Simulation summary

ordered InP$_{0.75}$As$_{0.25}$ (Cm, monoclinic) | PET-OMAD-S (machine-learned potential) | volume 26.1 A^3/atom